DFT results

formula	symmetry	case	method	remark	electronic density of states near the Fermi level (within about 0.2 eV) [states/eV per atom]
tetragonal IrTaCa	P4/nmm, #129	-	r²SCAN-L	-	0.665
Hf2CuGe	P21/m	(100) surface, 9.9 Å film	r²SCAN	-	0.488
Sn6AuPdSb2	-	(100) film, thickness ≈ 12 Å, indices referred to the ordered cell, In substituted for the outermost Sn	HSE06	doubtful: the cells may differ in a second way, such as a distortion that only some of them made, so their differences needn't come from the stated change	0.344
trigonal Bi2Hg	P-3m1, #164	-	r²SCAN	-	0.253